Relaxed structures from a DFT study of the reaction Br* + H* → HBr(g) (recombinative desorption) at an adatom and the nearest rest atom (Ge-Br and Ge-H) on otherwise clean Si(111)-2×2 with adatoms

They can include metastable forms, forms that only their symmetry keeps from distorting, and reference structures, such as a clean host or a free molecule. Many lattices were held, and may come from another functional. Learned potentials proposed many of the starting structures, and made any amorphous part.

A slab (1 Br, 2 Ge, 13 H and 97 Si atoms), relaxed in r2SCAN+rVV10 with the first 36 atoms held:
113
Lattice="13.3149 0 0 6.6575 11.5311 0 0 0 27.5" pbc="T T F"
H 0 0 6
H 6.657 0 6
H 3.329 1.922 6
H 9.986 1.922 6
H 6.658 3.844 6
H 13.315 3.844 6
H 3.329 5.766 6
H 9.986 5.766 6
H 6.657 7.687 6
H 13.315 7.687 6
H 9.986 9.609 6
H 16.644 9.609 6
Si 0 0 7.49
Si 6.657 0 7.49
Si 3.329 1.922 7.49
Si 9.986 1.922 7.49
Si 6.658 3.844 7.49
Si 13.315 3.844 7.49
Si 3.329 5.766 7.49
Si 9.986 5.766 7.49
Si 6.657 7.687 7.49
Si 13.315 7.687 7.49
Si 9.986 9.609 7.49
Si 16.644 9.609 7.49
Si 2.219 0 8.275
Si 8.877 0 8.275
Si 5.548 1.922 8.275
Si 12.205 1.922 8.275
Si 2.219 3.844 8.275
Si 8.877 3.844 8.275
Si 5.548 5.766 8.275
Si 12.205 5.766 8.275
Si 8.877 7.687 8.275
Si 15.534 7.687 8.275
Si 5.548 9.609 8.275
Si 12.205 9.609 8.275
Si 2.215 0.005 10.637
Si 5.547 1.922 10.585
Si 12.208 1.921 10.635
Si 8.877 3.849 10.635
Si 15.529 3.838 10.636
Si 5.556 5.767 10.636
Si 12.207 5.767 10.584
Si 8.875 7.683 10.637
Si 15.532 7.692 10.636
Si 5.549 9.607 10.585
Si 12.213 9.607 10.636
Si 15.533 11.525 10.635
Si 4.451 0.02 11.39
Si 7.738 1.922 11.386
Si 4.45 3.824 11.389
Si 11.114 3.871 11.392
Si 14.4 5.766 11.395
Si 4.451 7.708 11.394
Si 11.109 7.666 11.396
Si 7.742 9.608 11.396
Si 17.77 11.502 11.391
Si 14.421 1.921 11.453
Si 7.77 5.765 11.453
Si 14.427 9.608 11.454
Si 4.479 0.056 13.744
Si 7.714 1.923 13.729
Si 4.479 3.788 13.743
Si 11.129 3.902 13.735
Si 17.789 7.759 13.749
Si 17.787 11.472 13.735
Si 14.406 1.923 13.826
Si 7.777 5.778 13.827
Si 14.345 5.76 13.751
Si 11.133 7.615 13.75
Si 7.687 9.617 13.751
Si 14.435 9.599 13.827
Si 9.995 1.921 14.192
Si 16.641 5.77 14.174
Si 9.984 9.603 14.174
Si 3.312 1.921 14.611
Si 6.675 3.854 14.623
Si 13.333 11.522 14.624
Si 13.31 0.009 14.664
Si 13.31 3.837 14.664
Si 9.983 5.757 14.663
Si 6.66 7.684 14.654
Si 13.319 7.693 14.656
Si 16.641 9.617 14.664
Si 9.994 1.924 16.433
Si 16.634 5.783 16.449
Si 9.976 9.6 16.45
Si 3.319 1.924 17.002
Si 6.693 3.859 17.018
Si 13.351 11.518 17.019
Si 13.214 3.953 17.07
Si 10.127 5.756 17.068
Si 13.244 7.544 17.061
Si 6.586 7.835 17.06
Si 16.787 9.622 17.07
Si 19.869 11.427 17.07
Si 9.006 0.139 17.628
Si 12.043 1.925 17.615
Si 9.005 3.707 17.627
Si 15.553 3.975 17.579
Si 5.426 5.804 17.578
Si 15.588 7.608 17.57
Si 8.93 7.77 17.569
Si 12.083 9.575 17.581
Si 8.893 11.404 17.58
Ge 5.557 1.923 17.786
Si 12.2 5.762 18.173
Si 18.859 9.616 18.176
Si 16.637 5.78 18.859
Si 9.977 9.595 18.861
Ge 10.01 1.924 19.155
H 5.54 1.923 19.323
Br 9.968 1.929 21.502
